Q: What does r²SCAN+rVV10 give for tetragonal BaTiO3(110) covered by monoclinic HfO2(10-1)?
A: The work of separation is 2.15 J/m², the shortest distance across is 1.88 Å and the interface dipole is 0.22 eV.

Q: What does r²SCAN+rVV10 give for cubic MgAl2O4(110) covered by tetragonal AlGaAs2(112) [zincblende (110)]?
A: The work of separation is 1.40 J/m², the shortest distance across is 1.80 Å and the interface dipole is 1.39 eV.

Q: What does r²SCAN+rVV10 give for tetragonal InGaAs2(100) [zincblende (110)] covered by cubic MgRh2O4(110)?
A: The work of separation is 2.06 J/m², the shortest distance across is 1.93 Å and the interface dipole is -0.03 eV.

Task: estimate the r²SCAN+rVV10 result for tetragonal AgGaS2(101) covered by tetragonal CuAlSe2(101).
Answer: work of separation 1.28 J/m², shortest distance across 2.26 Å and interface dipole -0.19 eV

Task: estimate the r²SCAN+rVV10 result for cubic Gd2O3(110) covered by cubic Co2MnSi(110) (remark: this method failed a lab check: work of separation).
Answer: work of separation 1.56 J/m²

Task: estimate the r²SCAN+rVV10 result for orthorhombic PtO2(010) covered by zinc-blende AlSb(110).
Answer: work of separation 3.70 J/m², shortest distance across 1.77 Å and interface dipole -2.07 eV

Q: What does r²SCAN+rVV10 give for 4H-CdBr2(0001) [4H polytype] covered by tetragonal Ir3Si(101) (remark: this method failed a lab check: work of separation)?
A: The work of separation is 0.40 J/m².

Task: estimate the r²SCAN+rVV10 result for monoclinic Bi2Se3O10(110) covered by cubic LaSe(100) (remark: this method failed a lab check: work of separation).
Answer: work of separation 1.87 J/m²

Q: What does r²SCAN+rVV10 give for orthorhombic Ag3Sn(100) covered by hexagonal C(0001)?
A: The work of separation is 0.41 J/m², the shortest distance across is 3.35 Å and the contact potential is -0.47 eV.

Q: What does r²SCAN+rVV10 give for Pnma NiSi(111) on F-43m CdSe(100) (remark: this method failed a lab check: work of separation)?
A: The work of separation is 1.22 J/m².

Task: estimate the r²SCAN+rVV10 result for TiO2(110) (P42/mnm) covered by hexagonal CdS(10-10).
Answer: work of separation 0.91 J/m², shortest distance across 2.23 Å and interface dipole 0.08 eV

Q: What does r²SCAN+rVV10 give for tetragonal LuPO4(110) covered by tetragonal MnF2(101)?
A: The work of separation is 1.28 J/m², the shortest distance across is 2.01 Å and the interface dipole is -1.11 eV.